Computed values

TiCeGe (I4/mmm, No. 139) by r²SCAN → V/N 22.9 Å³ per atom
CuLuSrSe3 (Cmcm, No. 63) by r²SCAN → V/N 23.8 Å³ per atom